Calculated properties

Calculations on CoGe2Ti (space group P4/nmm, #129) with DFT-r2SCAN yield a DOS near EF (about ±0.4 eV) of 0.561 states/eV per atom. Calculations on As replacing S in PdS (space group P-3m1, #164) (+2% biaxial strain in the (0001) plane, 1/18 doping) with DFT-PBEsol yield a unit cell dimension a of 3.658 Å, a unit cell dimension c of 5.549 Å, a mean dopant–neighbour distance over the 6 closest atoms of 2.540 Å and a relative change in mean atomic volume of 0.247 %.